Computed values

Formula; Space group; System; Functional; Remark; Highest LDA on-site magnetic moment [μ_B]
tetragonal YPm2Si2; P4/mbm, No. 127; compare: mixture; LDA; 4f moments left out; 0.00